DFT results

Task: estimate the PBEsol result for a sheet of BN (+2.4% biaxial strain in its plane).
Answer: min. optical phonon freq. at Γ (imag. as negative) 806.8 cm-1

Q: What does PBE give for fluorite-type CoSi2 (Fm-3m)?
A: The min. optical phonon freq. at Γ (imag. as negative) is 325.1 cm-1.

Task: estimate the MACE-MPA-0 (machine-learned potential) result for Ti3Ta2Pt4Cu (P4mm).
Answer: min. optical phonon freq. at Γ (imag. as negative) 40.06 cm-1

Q: What does PBE give for InBiO2 (P4mm)?
A: The min. optical phonon freq. at Γ (imag. as negative) is 86.08 cm-1.

Task: estimate the SevenNet-0 (machine-learned potential) result for CdMgW2O8 (P2).
Answer: min. optical phonon freq. at Γ (imag. as negative) 83.23 cm-1

Task: estimate the SevenNet-l3i5 (machine-learned potential) result for Mg3PdNi8 (P-4m2).
Answer: min. optical phonon freq. at Γ (imag. as negative) 79.80 cm-1

Q: What does PBEsol+D3(BJ) give for rutile GeO2 (P4_2/mnm) (at 3 GPa)?
A: The min. optical phonon freq. at Γ (imag. as negative) is 128.2 cm-1.

Q: What does MACE-MPA-0 (machine-learned potential) give for Mn6IrAu (P-6m2)?
A: The min. optical phonon freq. at Γ (imag. as negative) is 68.18 cm-1.

Q: What does SevenNet-0 (machine-learned potential) give for GaAlN2 (P3m1) ((11-20)-plane biaxial strain: +2%)?
A: The min. optical phonon freq. at Γ (imag. as negative) is 177.0 cm-1.

Q: What does PET-OMat-S (machine-learned potential) give for Au3In (Fm-3m)?
A: The min. optical phonon freq. at Γ (imag. as negative) is 73.47 cm-1.

Q: What does SevenNet-l3i5+D3(BJ) (machine-learned potential) give for Rb2CaH2Cl2 (P4/mmm) (on the lattice of K2CaH2Cl2)?
A: The min. optical phonon freq. at Γ (imag. as negative) is 40.25 cm-1.

Task: estimate the SevenNet-l3i5 (machine-learned potential) result for Ti2TaN3 (Immm).
Answer: min. optical phonon freq. at Γ (imag. as negative) 86.37 cm-1

Q: What does r2SCAN give for matlockite PbFCl?
A: The min. optical phonon freq. at Γ (imag. as negative) is 45.46 cm-1.

Task: estimate the PBE result for W3MoO12 (P4) (-3% biaxial strain in (001), no Poisson relaxation).
Answer: min. optical phonon freq. at Γ (imag. as negative) -134.4 cm-1

Task: estimate the Stillinger-Weber (force field) result for a nanosheet of MoSSe (+0.5% in-plane biaxial strain).
Answer: min. optical phonon freq. at Γ (imag. as negative) 201.4 cm-1

Task: estimate the PET-OMat-S+D3(BJ) (machine-learned potential) result for SiSe2 (P4_2/mnm).
Answer: min. optical phonon freq. at Γ (imag. as negative) -111.6 cm-1

Task: estimate the PET-OMat-S (machine-learned potential) result for TlRbH2 (P4/mmm).
Answer: min. optical phonon freq. at Γ (imag. as negative) -169.4 cm-1

Q: What does PET-OMat-S (machine-learned potential) give for CaTiAsI (Pmm2) (remark: doubtful: it relaxed to a cell whose proportions differ from the given one's by over 8%)?
A: The min. optical phonon freq. at Γ (imag. as negative) is 41.64 cm-1.

Q: What does GFN1-xTB (tight binding) give for Si2GeSn (P-4m2) (-2.4% biaxial strain in the (001) plane)?
A: The min. optical phonon freq. at Γ (imag. as negative) is 35.75 cm-1.

Task: estimate the PET-OMat-S (machine-learned potential) result for cubic perovskite PbTiO3 (at 16 GPa).
Answer: min. optical phonon freq. at Γ (imag. as negative) -94.11 cm-1

Task: estimate the GFN1-xTB (tight binding) result for wurtzite BP (at 2.5 GPa).
Answer: min. optical phonon freq. at Γ (imag. as negative) 190.3 cm-1

Task: estimate the PBE result for CsLiTa2O6 (Fm-3m).
Answer: min. optical phonon freq. at Γ (imag. as negative) -216.3 cm-1

Q: What does PBEsol give for rutile-type ZrO2?
A: The min. optical phonon freq. at Γ (imag. as negative) is 114.5 cm-1.

Task: estimate the PBEsol result for InSe (Pnnm) (lattice fixed to that of InS).
Answer: min. optical phonon freq. at Γ (imag. as negative) 30.80 cm-1